{"formula": "SiH2Cl2 adsorption on the pristine WC(0001) slab with W termination", "case": "adsorbed as the whole molecule, 1.14 per square nanometre", "xc": "rev-vdW-DF2", "remark": "at best metastable, as a reacted form is lower in r2SCAN+rVV10", "shortest bond from adsorbate Si to surface W [Å]": 2.51}